Simulation summary

PBEsol ΔSCF on r²SCAN+rVV10 geometries gives a Cl atom (bonded to Ti; Cl-Ti 2.17 Å) of intact adsorbed TiCl4 on fluorinated monoclinic HfO2(001), with 7.6 bridging F per nm² (coverage 0.95 per nm²) (remark: not checked against measurements; one of several forms of this termination; the surface is metastable, as it has a lower form) a core-level Cl 2p3/2 binding-energy shift (relative to Cl bonded to Ti in gaseous TiCl4) of -1.27 eV. HSE06 on r²SCAN geometries predicts that an O atom (bonded to 3 Ga; 2.00 Å from the defect) at an O vacancy (charge +2; the missing O was bonded to 3 Ga; nearest metals Ga at 2.0 Å, Ga at 2.2 Å, Ga at 2.3 Å, Ga at 3.2 Å and In at 3.5 Å) in amorphous InGaO_x (In/Ga = 1/1) (remark: such values missed their lab check; a learned potential made the glass) has a quadrupole coupling C_Q of ¹⁷O of 5.15 MHz. RPBE//rev-vdW-DF2 predicts that Si2Cl6 adsorbed on Si-terminated PtSi(011) (axes b < a < c) precovered with 17.7 Pt per nm² (1.58 nm² cell) (remark: the same calculation in rev-vdW-DF2 missed its lab check on clean surfaces) has an adsorption energy (negative if bound) of 0.57 eV. r2SCAN meta-GGA predicts that a suspended (0001)-oriented film, 2.99 nm in thickness, of ruthenium in P6₃/mmc (14 atomic layers, with 7.9 H atoms/nm² adsorbed in an ordered layer on the top face, 300 K, current along [11-20], by projection on atomic spheres) has a share of the ballistic conductance (on the adsorbed H) of 0.1 %, a share of the ballistic conductance (layer 1 from the top) of 9.0 %, a share of the ballistic conductance (layer 2 from the top) of 6.1 %, a share of the ballistic conductance (layer 3 from the top) of 6.4 %, a share of the ballistic conductance (layer 4 from the top) of 6.9 % and a share of the ballistic conductance (layer 5 from the top) of 6.9 %. r²SCAN on r²SCAN+rVV10 geometries predicts that an O atom (in C4H10O3P; bonded to P, and to Mo of the surface; accepting an H bond from O) of reacted BuPO3H2 (split into C4H10O3P (on Mo) and H (on O)) on Mo(110) with half a monolayer of O adsorbed at three-fold hollows in a (2×1) pattern (coverage 0.55 per nm²) (remark: other products may be lower) has a Bader charge of O (ground state) of -1.47 e, a Bader charge of O (with the core hole, counting its charge) of -0.88 e and an adsorbate's gain of Bader electrons with the core hole (which overstates the charge transfer) of 0.34. LAK on r²SCAN geometries gives a Ga atom (bonded to 4 O; 2.76 Å from the defect) at an O vacancy (charge +2; the missing O was bonded to 3 Ga; nearest metals Ga at 2.2 Å, Ga at 2.4 Å, Ga at 2.5 Å, Ga at 2.5 Å and Ga at 2.8 Å) in amorphous Ga-Zn oxide (Ga:Zn = 5:1) (remark: such values missed their lab check; a learned potential made the glass; includes a lasting rearrangement of the glass) a quadrupole coupling C_Q of ⁷¹Ga of 18.5 MHz. HSE06 hybrid DFT gives a defect pair of a substitutional F impurity at the O site and a substitutional Y impurity at the Zr site in HZO in Pc (polar orthorhombic phase, Hf and Zr in alternate (001) planes, charge +1, spin 1/2, on the O site with 1 Hf and 2 Zr at a mean 2.11 Å, about C1 symmetry, nucleus: O with 2 Hf at 2.12 to 2.17 Å, 1 Y at 2.37 Å and 1 O at 2.39 Å, with the most spin) (remark: a lower, rearranged state exists) a principal ¹⁷O hyperfine value (smallest in size) of 52.8 MHz, a principal ¹⁷O hyperfine value (middle in size) of 54.1 MHz, a principal ¹⁷O hyperfine value (largest in size) of -259 MHz and a core-polarization part of the isotropic ¹⁷O hyperfine coupling of 89.1 MHz. HSE06 hybrid DFT predicts that S on Si's site next to Sb on Si's site in diamond cubic Si in Fd-3m (charge 0, spin 1/2, about C3v symmetry, nucleus: S with 3 Si at 2.31 Å, part of the defect, 2.31 Å from the atom with the most spin) (remark: the cell is far too small for this state; the isotropic part lacks core polarization) has an isotropic ³³S hyperfine coupling a of 139 MHz and an axial ³³S hyperfine coupling b (A∥ = a + 2b) of 2.75 MHz.